{"formula": "3C-SiC", "sg": "F-43m", "case": "Mo on C's site, charge +2, Mo relaxed off the site, no free-carrier scattering, 1e20 defects/cm³", "xc": "PBEsol (partly with r²SCAN force constants) + T-matrix and Boltzmann transport", "remark": "the same calculation in r2SCAN missed its lab check on dopants that give free carriers; from a small supercell, whose images affect the defect strongly", "mean phonon-defect scattering rate τ⁻¹ at 2 THz from the mass perturbation VM alone [ns⁻¹]": 0.85, "mean phonon-defect scattering rate τ⁻¹ at 3 THz from the mass perturbation VM alone [ns⁻¹]": 6.6, "mean phonon-defect scattering rate τ⁻¹ at 4 THz from the mass perturbation VM alone [ns⁻¹]": 43, "mean phonon-defect scattering rate τ⁻¹ at 6 THz from the mass perturbation VM alone [ns⁻¹]": 290, "mean phonon-defect scattering rate τ⁻¹ at 8 THz from the mass perturbation VM alone [ns⁻¹]": 82, "mean phonon-defect scattering rate τ⁻¹ at 12 THz from the mass perturbation VM alone [ns⁻¹]": 79}
{"formula": "2H-AlN", "case": "Au_Al center, charge +1, 3 unpaired electrons, no free-carrier scattering, 1e20 defects/cm³", "xc": "PBEsol (partly with r²SCAN force constants) + T-matrix and Boltzmann transport", "remark": "the same calculation in r2SCAN missed its lab check on dopants that give free carriers; leaves out scattering by the defect's spin or reorientation; from a small supercell, whose images affect the defect strongly", "mean phonon-defect scattering rate τ⁻¹ at 2 THz from the mass perturbation VM alone [ns⁻¹]": 11, "mean phonon-defect scattering rate τ⁻¹ at 3 THz from the mass perturbation VM alone [ns⁻¹]": 280, "mean phonon-defect scattering rate τ⁻¹ at 4 THz from the mass perturbation VM alone [ns⁻¹]": 370, "mean phonon-defect scattering rate τ⁻¹ at 6 THz from the mass perturbation VM alone [ns⁻¹]": 69, "mean phonon-defect scattering rate τ⁻¹ at 8 THz from the mass perturbation VM alone [ns⁻¹]": 65, "mean phonon-defect scattering rate τ⁻¹ at 12 THz from the mass perturbation VM alone [ns⁻¹]": 73}